Compound	Case	Functional	Remark	Bader charge of H [e]
hydrogen interstitial in low-density a-InGaZnO4 with a density of 5.24 g cm⁻³	H attached to both Zn (1.69 Å) and In (2.18 Å), 2.27 Å from the closest O, charge state q = 0	r2SCAN	a learned potential made the glass	-0.22